DFT results

crystal  functional  remark  result
orthorhombic TlAgTe(001)/λ-LaBO3(100) heterostructure  r2SCAN+rVV10 with HSE06 band edges  -  valence band offset E_v(TlAgTe) − E_v(LaBO3) 3.30 eV; conduction band offset E_c(TlAgTe) − E_c(LaBO3) -2.55 eV
orthorhombic BaSiO3(001)/chalcopyrite CaGeN2(101) heterostructure  r2SCAN+rVV10 with HSE06 band edges  -  valence band offset E_v(BaSiO3) − E_v(CaGeN2) -2.44 eV; conduction band offset E_c(BaSiO3) − E_c(CaGeN2) 0.01 eV
R-3m SrCN2(01-12) on P-3m1 CaMg2Sb2(0001)  r2SCAN+rVV10 with HSE06 band edges  -  valence band offset E_v(SrCN2) − E_v(CaMg2Sb2) -3.07 eV; conduction band offset E_c(SrCN2) − E_c(CaMg2Sb2) 0.17 eV
orthorhombic MoO3(100)/cubic PoO2(110) heterostructure  r2SCAN+rVV10 with HSE06 band edges  -  valence band offset E_v(MoO3) − E_v(PoO2) -2.41 eV
rhombohedral Ba3Nb2O8(0001)/cubic ZnGa2O4(111) heterostructure  r2SCAN+rVV10 with HSE06 band edges  -  valence band offset E_v(Ba3Nb2O8) − E_v(ZnGa2O4) -1.27 eV; conduction band offset E_c(Ba3Nb2O8) − E_c(ZnGa2O4) 0.50 eV
zinc-blende ZnTe(110)/tetragonal CdSnP2(110) heterostructure, coincidence cell 2  r2SCAN+rVV10 with HSE06 band edges  not checked against measurements  valence band offset E_v(ZnTe) − E_v(CdSnP2) 0.24 eV; conduction band offset E_c(ZnTe) − E_c(CdSnP2) 1.07 eV
tetragonal CuInS2(110)/cubic CuCl(110) heterostructure  r2SCAN+rVV10 with HSE06 band edges  this method missed its lab check  valence band offset E_v(CuInS2) − E_v(CuCl) 0.00 eV; conduction band offset E_c(CuInS2) − E_c(CuCl) -1.18 eV
trigonal La2O3(0001)/trigonal CaMg2As2(0001) heterostructure  r2SCAN+rVV10 with HSE06 band edges  -  valence band offset E_v(La2O3) − E_v(CaMg2As2) -2.88 eV; conduction band offset E_c(La2O3) − E_c(CaMg2As2) 0.55 eV